Computed values

Calculations on a two-dimensional structure of In<sub>5</sub>GaTe<sub>2</sub>Se<sub>4</sub> (isotropic in-plane strain of +3%) with PBEsol (remark: doubtful) yield an electron affinity of 4.78 eV.